{"compound": "hydroxylated (-111) face of monoclinic-phase HfO2 bearing 2.3 terminal and 2.3 bridging OH groups per square nanometer", "system": "surface Hf atom (bonded to 5 O, and to O of the adsorbate; 1.5 Å below the adsorbate-free surface's top heavy atom) beside intact adsorbed MeCHO, coverage 0.76 per nm²", "method": "PBEsol ΔSCF on r2SCAN+rVV10 geometries", "remark": "its lab check passed, but had no case like this; a bond of the surface opens; less sure for a transition metal in a compound", "Hf 4f7/2 CLS relative to the substrate component [eV]": -0.11}
{"compound": "an O dangling bond (backed by one Hf) near the interface of amorphous HfO2 on monolayer WS2", "system": "2.0 Å into the amorphous HfO2 from interface 1", "method": "TASK", "remark": "one site in one model; a metastable level in HSE06; the same calculation in HSE06 missed its lab check", "trap level E_t(0/-1) measured from E_V of the WS2 monolayer [eV]": 0.14}
{"compound": "electron-impact ion-pair formation from gas-phase CF3CHF giving C2HF3⁺ and F⁻", "system": "parent molecule: 1,2,2,2-tetrafluoroethyl radical", "method": "CCSD(T)//ωB97X-D3(BJ)", "remark": "not checked against measurements", "thermochemical onset at 0 K [eV]": 9.58}
{"compound": "clean RuAl(110) surface after uptake of 16.0 O atoms/nm²", "system": "1.00 nm² cell", "method": "r2SCAN+rVV10", "remark": "a rebuilt layer, which a real surface needn't reach; r2SCAN+rVV10's magnetism here may be an artefact", "mean net atomic charge (Bader) before modification, surface Ru that gains 2 added O neighbors [e]": -1.83, "post-modification mean Bader charge of surface Ru bound to 2 added O [e]": -0.27, "initial mean bond distance to back-bonded Al neighbours, intact bonds, for surface Ru that takes up 2 added O [Å]": 2.578, "post-modification average Ru–Al back-bond distance (unbroken bonds) at surface Ru sites with 2 added O [Å]": 2.798}
{"compound": "the gas-phase dissociative ionization e⁻ + GaMe2(NH3) → GaMe(NH3)⁺ + CH3 + 2 e⁻", "method": "ωB97M-V//ωB97X-D3(BJ)", "remark": "not checked against measurements", "thermochemical onset at 0 K [eV]": 8.28}
{"compound": "Sc vacancy on the Sc/Si-terminated (010) surface of CrB-type ScSi", "system": "ideal cut, lowest-energy termination", "method": "r2SCAN + transition-state theory with r2SCAN vibrations", "remark": "this method missed its lab check on pure metals' adatoms; uses lower magnetic states in which it wasn't relaxed", "log10 of the defect diffusivity perpendicular to [001] in cm²/s at 300 °C": -29.2, "log10(δD_s / cm³ s⁻¹) at 100 °C across [001], stoichiometric crystal": -59.9, "log10(δD_s / cm³ s⁻¹) at 300 °C across [001], stoichiometric crystal": -42.2, "log10(δD_s / cm³ s⁻¹) at 400 °C across [001], stoichiometric crystal": -37.3}
{"compound": "O-deficient site (V_O) with 2 F added, close to the a-HfO2/a-In3GaZn2O8 interface", "system": "0.1 Å into the amorphous HfO2 from interface 1", "method": "DFT (r2SCAN)", "remark": "one site in one model; a lower structure may be missing; not checked against measurements", "E_b (positive = bound) vs. 2 isolated interstitial F atoms 5.7 Å into a-HfO2, E_F at the VBM of a-In3GaZn2O8 [eV]": 0.50, "E_b (positive = bound) vs. 2 isolated interstitial F atoms 5.7 Å into a-HfO2, E_F at midgap of a-In3GaZn2O8 [eV]": 0.50, "E_b (positive = bound) vs. 2 isolated interstitial F atoms 5.7 Å into a-HfO2, E_F at the CBM of a-In3GaZn2O8 [eV]": 0.50}
{"compound": "In-Ga-Zn oxide (amorphous, 2:2:1 metal atomic ratio)", "system": "In atom (bonded to 6 O at 2.13 to 2.24 Å), defect-free, quenched sample 5", "method": "LAK on r2SCAN geometries", "remark": "such values missed their lab check, which had only other elements; a learned potential made the glass", "¹¹⁵In nuclear quadrupole coupling constant (C_Q) [MHz]": 136}
{"compound": "hydroxylated α-Al2O3(0001) surface with 15.3 bridging OH groups per nm²", "system": "Al atom (in CH4Al; bonded to H and C, and to 2 O of the surface) of reacted AlMe (turned into CH4Al (with H from the slab, on O)), coverage 0.73 per nm²", "method": "r2SCAN ΔSCF on r2SCAN+rVV10 geometries", "remark": "its lab check passed, but had no case like this; its calibration, in a metal, may not carry over; other products may be lower", "Al 2p3/2 binding energy (referenced to the vacuum level of the adsorbate-free surface, calibrated to one measured line) [eV]": 77.47}
{"compound": "single interstitial Ag atom in a-Na2Si2O5", "system": "charge -1, Fermi level at mid-gap, mean over cells' lowest sites", "method": "PBEsol on r2SCAN geometries", "remark": "not checked against measurements; a learned potential made the glass", "solution energy referenced to bulk Ag [eV]": 3.73, "dissolution energy with respect to a free Ag atom [eV]": 0.64}
{"compound": "α-quartz SiO2", "space_group": "P3_221, #154", "system": "complex formed by an O-site vacancy and a Sn atom occupying a Si lattice site (V_O–Sn_Si), net spin 1 μB at charge -1 and 0 μB at charge -2", "method": "DFT (r2SCAN)", "remark": "the same atoms are lower as another defect", "total mass-weighted distortion ΔQ (-1/-2) [amu^½ Å]": 3.93, "largest atom displacement on changing charge state, -1/-2 [Å]": 0.38}
{"compound": "pristine Mo(110)", "system": "ordered monolayer of the thiol C10H5F17S (R-SH → RS* + ½ H2, R = 1H,1H,2H,2H-perfluorodecyl), 2.38 molecules per nm², 1 per cell", "method": "optB88-vdW on rev-vdW-DF2 geometries", "remark": "not checked against measurements", "average reaction energy per adsorbate (uncoated surface and gas as reference, negative = favourable) [eV]": -3.55}
{"compound": "β-Si3N4 (0001) surface with NH2 and NH densities of 6.0 and 6.0 nm⁻², respectively", "system": "reaction N-Hf(NEtMe)3* + NH3 + NH3 → N-Hf(NH2)(NEtMe)2* + HNEtMe + NH3 (co-reactant's ligand exchange; following N-H* + Hf(NEtMe)4 → N-Hf(NEtMe)3* + HNEtMe; the grafted Hf is bonded to one NH and one NH2 of the surface), 1.50 nm² cell", "method": "RPBE//r2SCAN+rVV10", "remark": "not checked against measurements", "joint adsorption energy of the two molecules in the pre-reaction state, bound if negative [eV]": -0.33, "energy of the separated products relative to the separated reactants [eV]": -0.71, "ΔE_rxn from the separated reactants to the separated products, at the most favourable site found [eV]": -0.57, "E_rxn with the gaseous product still adsorbed, relative to the separated reactants [eV]": 0.11, "total E_des of the two product gases [eV]": -0.82}
{"compound": "the gas-phase insertion MoO2Cl2 + SiF2 → MoO2(SiClF2)Cl", "method": "ωB97X-D3(BJ)", "Δ‡S at 298 K and 1 bar (singlet PES, referenced to separated reactants) [J/(mol K)]": -161.8, "zero-point energy correction to the activation enthalpy from separated reactants (singlet pathway) [kJ/mol]": 2.9}
{"compound": "monoclinic CoP2", "space_group": "P2_1/c, #14", "method": "RPBE//rev-vdW-DF2", "remark": "not checked against measurements", "formation enthalpy (from solid Co and black phosphorus) [eV/atom]": -0.5}
{"compound": "Si(111), with one H on each top Si atom", "system": "etch step (*Si)SiI3 + I(g) → *Si• + SiI4(g) (I• breaking the last Si-Si back bond), 1.15 nm² cell", "method": "rev-vdW-DF2//r2SCAN+rVV10", "remark": "not checked against measurements; its electronic state is in doubt", "E_des(product) [eV]": 0.48}
{"compound": "gaseous Zr(MeCp)2(OMe)⁻", "system": "singlet, anion of: methoxobis(methylcyclopentadienyl)zirconium", "method": "ωB97X-D3(BJ)", "remark": "more diffuse functions might bind the anion more", "zero-point vibrational energy (ZPVE) [eV]": 7.161}
{"compound": "C6H6 on Ru(10-15)", "system": "1.69 nm² cell", "method": "r2SCAN+rVV10//rev-vdW-DF2", "remark": "not checked against measurements; at best metastable in rev-vdW-DF2; a forced packing, past saturation", "mean adsorption energy per adsorbate at 3.5 per nm² (negative values mean binding) [eV]": -1.46}
{"compound": "amorphous-phase InGaZnO4 with a clean, unfunctionalized surface", "system": "etch step *ZnBr + HBr(g) → *ZnBr-Br + H (on 1 O) (HBr splitting its H-Br bond; once the site has reacted with 1 HBr), at a site with one Zn that starts bonded to O at 1.95, O at 2.03, O at 2.04 and Br at 2.41 Å, 1.16 nm² cell", "method": "RPBE//r2SCAN+rVV10", "remark": "not checked against measurements; a barrierless path may exist; one patch of a glass that a learned potential made", "E(TS) − E(adsorbed reactants) [eV]": 0.09, "ΔE‡ measured from the separated reactants [eV]": 0.25, "reverse activation energy [eV]": 0.63, "overall activation barrier ΔE‡ (largest uphill difference between any state and a subsequent one) [eV]": 0.25}
{"compound": "gaseous HC3N", "system": "name: cyanoacetylene", "method": "PBE0-D3(BJ)//ωB97X-D3(BJ)", "remark": "this method's mean absolute error is over its lab check's limit", "adiabatic EA [eV]": 0.33}
{"compound": "alpha-quartz GeO2", "system": "As atom occupying an O lattice site (As_O)", "method": "r2SCAN with HSE06 band edges", "remark": "a further charge may be stable; this method missed its lab check", "maximum stable charge state, q_max [e]": 5, "lowest value of q among the stable charge states [e]": -1}
{"compound": "perovskite-phase CaTiO3 with 2 yttrium substituted for titanium and 1 oxygen vacancy for every 8 formula units", "system": "lowest arrangement found, stress-free, space group P1, pseudocubic axes a ≤ b ≤ c", "method": "PBEsol on r2SCAN+rVV10 geometries", "remark": "this method missed its lab check", "electronic contribution to the permittivity along a": 5.01, "ion-clamped dielectric constant along b": 4.92, "high-frequency dielectric constant along c": 4.75}
{"compound": "Ti", "space_group": "P63/mmc", "system": "N trapped at a vacancy, N next to 6 Ti", "method": "DFT (r2SCAN)", "Bader charge on N [e]": -1.95, "Bader atomic volume of nitrogen [Å3]": 11.2}
{"compound": "adatom-bearing Ir(111)", "system": "reaction Ir(acac)2* → Ir(acac)2(g) at the added Ir atom (originally bonded to 3 Ir), 1.59 nm² cell", "method": "RPBE//r2SCAN+rVV10", "remark": "not checked against measurements", "energy to desorb the etch product [eV]": 0.21}
{"compound": "In-Ga-Zn oxide (amorphous, 1:2:1 metal atomic ratio)", "system": "O atom (neighbours Ga at 1.81 Å (which has 4 O), Zn at 1.94 Å (5 O), Zn at 2.10 Å (4 O); 3.42 Å from the defect) at interstitial H (charge -1; as H on metal; nearest metals Zn at 1.8 Å, In at 1.9 Å, Zn at 2.8 Å, Ga at 3.0 Å and Zn at 3.2 Å)", "method": "HSE06 on r2SCAN geometries", "remark": "such values missed their lab check; a learned potential made the glass; usually not the lowest form at this charge; includes a lasting rearrangement of the glass; the sign means little, as η is near 1", "¹⁷O NMR quadrupolar coupling parameter C_Q [MHz]": 4.07, "electric field gradient asymmetry parameter": 0.93}
{"compound": "gas-phase dissociation S2F10⁻ → SF5⁻ + SF5", "system": "parent molecule: disulfur decafluoride", "method": "ωB97M-V//ωB97X-D3(BJ)", "remark": "not checked against measurements", "0 K dissociation energy [eV]": 0.80}
{"compound": "In-Ga-Zn oxide (amorphous, 1:1:4 metal atomic ratio)", "system": "O atom (bonded to 1 In, 1 Ga and 1 Zn; 2.75 Å from the defect) at an O vacancy (charge 0; the missing O was bonded to 2 Ga and 1 Zn; nearest metals Ga at 1.4 Å, Ga at 1.6 Å, Zn at 1.7 Å, Ga at 3.1 Å and Ga at 3.5 Å)", "method": "HSE06 on r2SCAN geometries", "remark": "such values missed their lab check; a learned potential made the glass", "¹⁷O NMR quadrupolar coupling parameter C_Q [MHz]": 5.07}
{"compound": "gas-phase reaction RuO4 + Si(OH)(CH3)(OSiH3)2 → RuO3(OSi(CH3)(OSiH3)2)(OH)", "system": "second reactant: a molecular model of a silanol beside a methyl; surface modeled: a low-k organosilicate", "method": "PBE0-D3(BJ)//ωB97X-D3(BJ)", "remark": "not checked against measurements; a species has a lower, rearranged form", "enthalpy of reaction at 298 K [kJ/mol]": 92.8}
{"compound": "lanthanum-doped Hf0.5Zr0.5O2 in the polar Pca2_1 phase, La on 6.25% of cation sites with compensating V_O on 1.56% of O sites", "system": "(111) film at -3% biaxial strain, one quasi-random Hf15Zr15La2O63 cell, uniform polarization reversal with the polar and spacer layers swapping roles", "method": "HSE06 on r2SCAN+rVV10 geometries", "computed band gap (at the transition state) [eV]": 5.1}
{"compound": "3C-SiC", "system": "Sb atom occupying a Si lattice site (Sb_Si), charge +1", "method": "DFT-PBEsol", "remark": "from a small supercell, whose images affect the defect strongly", "on-site IFC of Sb (isotropic) [eV/Å²]": 28.1}
{"compound": "removal of one bromine atom from an isolated WO2Br molecule to leave WO2", "method": "CCSD(T)//ωB97X-D3(BJ)", "remark": "not checked against measurements; some of this molecule's thresholds have a large triples correction", "bond dissociation energy at 0 K [eV]": 4.12}
{"compound": "single interstitial Cu atom in a-TaN", "system": "relaxed from the largest voids, mean over sites", "method": "DFT (r2SCAN)", "remark": "this method missed its lab check; a learned potential made the glass; single hops understate the barrier to diffusion", "min E_m (single hop) [eV]": 1.70, "saddle-point solution energy of the lowest-barrier hop vs. bulk Cu [eV]": 2.78}